r²SCAN+rVV10 predicts that Ba4LaSe5 in I4/mmm has a shortest La–Se distance of 3.06 Å and a shortest Ba–Se distance of 3.20 Å.
r2SCAN meta-GGA gives BaCaAu in Pbca an absolute value of the nuclear quadrupole coupling constant of calcium of 1.41 MHz and a frequency of the uppermost Ca NQR line of 0.300 MHz.
HSE06 hybrid DFT gives MoNb4Se9S in R3m a calculated bandgap energy of 0.00 eV.
r2SCAN meta-GGA predicts that Pt6IrRh in C2/m has a rhodium site moment of 0.87 μB and an iridium site moment of 0.39 μB.